Computed values

| Formula | Space group | Case | Method | Remark | Result |
|---|---|---|---|---|---|
| NiPtMg₄Li₂ | No. 166 | - | DFT (LDA) | - | density of states N(E) averaged over approximately EF ± 0.4 eV 0.405 states/eV per atom |
| Zn₃Mg₅S₆SeTe | No. 8 | - | DFT-PBEsol | - | electron effective mass 0.20 mₑ |
| PtSeTe | No. 156 | P substitutional on Se (P_Se), 11.1% P | r2SCAN+D3(BJ) | - | density of states N(E) averaged over approximately EF ± 0.4 eV 0.261 states/eV per atom |
| GeSiO4 | I-4 | In substituting for Si, under +2.25% of biaxial strain in the (001) plane, 1 in 4 | DFT (r2SCAN) | - | computed largest Eg near the Fermi energy 4.220 eV; computed HOMO-LUMO gap 0.111 eV |
| Ti₃SrBa₂O₉ | No. 99 | neutral O-site vacancy (V_O) (site 6 of 6), 30-atom cell | DFT (LDA) | - | mean outward NN displacement Δr around the defect 0.173 Å; maximum displacement of a host atom from its unrelaxed position 0.215 Å |
| ordered Ge₀.₁₂₅Si₀.₈₇₅ | No. 6 | - | GFN1-xTB (tight binding) | - | V/N 22.3 Å³/atom |
| Mn₂SrAs₂ | No. 164 | (112̄0) slab, 5.9 Å film | DFT-PBEsol | not the ground state | E_surf 0.85 J/m² |
| Mo₂WSi₆ | - | (001) film, about 10 Å thick ({100} on the underlying tetragonal axes), with Ti for the outermost Mo | DFT-PBE | - | work function 4.34 eV |
| AlZn₂Ni₃ | No. 123 | (101) slab, 10.7 Å film | MACE-MPA-0 (machine-learned potential) | - | E_surf 1.88 J/m² |
| Zn₅MgO₆ | No. 157 | (101̄0) slab, 14.6 Å film | DFT-PBEsol | - | electron affinity 4.88 eV |
| PdRbCsBr₅Cl | No. 44 | - | PET-OMAD-S+D3(BJ) (machine-learned potential) | - | transverse elastic wave velocity in the polycrystal 1.428 km s⁻¹; elastic-constant Debye temperature TD 155.2 K |
| ordered W₀.₂Mo₀.₈ | No. 12 | - | BLYP | - | density of states N(E) averaged over approximately EF ± 0.2 eV 0.648 states/eV per atom |